Ni9Ga2Ge (space group P4/mmm)
functional: r2SCAN
real part of the dielectric function at 633 nm: -13
imaginary permittivity ε″ at 633 nm: 26